Simulation summary

According to HISS, TaIrTiAl intermetallic (space group F-43m, no. 216) (remark: not the ground state) has a net magnetization of 0.75 μ_B/atom. At the HSE12s level, CoCu2In2 (space group P3m1) (at 16 GPa) (remark: doubtful: the run may have ended in a false, metastable or unconverged electronic or spin state) shows a net magnetization of 0.42 μ_B/atom. At the LDA level, Ba2CoZnO2Se2 (space group P3m1, no. 156) (remark: not the ground state) shows a net magnetization of 0.37 μ_B/atom. According to rVV10, HfVSe3Te (space group P3m1, no. 156) (on the lattice of HfSnSe3Te) has a net magnetization of 0.19 μ_B/atom. According to r2SCAN, the sodium erbium selenide NaErSe2 (space group R-3m, no. 166) has a net magnetization of 0.75 μ_B/atom. According to r²SCAN+rVV10, MnGaP2O8 (space group C2, no. 5) (on the lattice of AlGaP2O8) has a net magnetization of 0.33 μ_B/atom. According to r2SCAN, MgRuO4Cl (space group C2/m, no. 12) has a net magnetization of 0.14 μ_B/atom. According to PBEsol+SOC, WCu5 intermetallic (space group R32, no. 155) has a net magnetization of 0.05 μ_B/atom. At the HSE06 level, η-trimanganese dinitride (+3% biaxial strain in the (001) plane) shows a net magnetization of 0.00 μ_B/atom. According to LDA, MnSnTaS6 (space group P3m1) has a net magnetization of 0.32 μ_B/atom. According to HSEsol, ordered Ti0.75Zr0.25 (space group Cmmm, no. 65) (on the lattice of Sc3Zr) has a net magnetization of 0.79 μ_B/atom. At the LDA (VWN) level, ScMnNi4 (space group F-43m) shows a net magnetization of 0.87 μ_B/atom. According to HSE06, Nb2RuNi intermetallic (space group P4/mmm, no. 123) (on the lattice of W2RuNi) has a net magnetization of 0.04 μ_B/atom. At the r2SCAN level, the sodium lanthanum vanadium oxide NaLaVO4 (space group P4/nmm, no. 129) (-0.75% uniaxial strain along [001]) (remark: not the ground state) shows a net magnetization of 0.14 μ_B/atom. According to PBEsol+SOC, the yttrium manganese ruthenium silicide YMnRuSi2 (space group I-4m2, no. 119) has a net magnetization of 0.53 μ_B/atom. According to r²SCAN+rVV10, nickel orthogermanate (space group Fd-3m, no. 227) (-1% biaxial strain in the (001) plane) has a net magnetization of 0.57 μ_B/atom. According to TPSSh, the gadolinium aluminum telluride GdAlTe2 (space group P1, no. 1) has a net magnetization of 1.75 μ_B/atom. According to rMS-RPBEl, TaMnIr2 intermetallic (space group I-4m2, no. 119) (remark: not the ground state) has a net magnetization of 0.67 μ_B/atom. In experiments on unstrained MnGaGe (Cu2Sb type, P4/nmm), the saturation moment per atom is 0.553 μB. According to LDA, the manganese gallium germanide MnGaGe (space group P4/nmm, no. 129) (+0.75% shear strain between [110] and [001]) has a net magnetization of 0.67 μ_B/atom. At the WC level, Co2GaGe (space group Fm-3m) (+4.5% biaxial strain in the (001) plane, other dimensions held) shows a net magnetization of 0.31 μ_B/atom. At the r²SCAN+rVV10 level, manganese gallium nitride (space group Pm-3m, no. 221) shows a net magnetization of 1.96 μ_B/atom. According to HSE06, the iron ruthenium rhodium germanide FeRuRhGe (space group F-43m, no. 216) has a net magnetization of 1.25 μ_B/atom. According to HSE06, WFeIrRh intermetallic (space group I-4m2, no. 119) has a net magnetization of 0.81 μ_B/atom. At the HISS level, VSnS3Se (space group Pm, no. 6) shows a net magnetization of 0.17 μ_B/atom.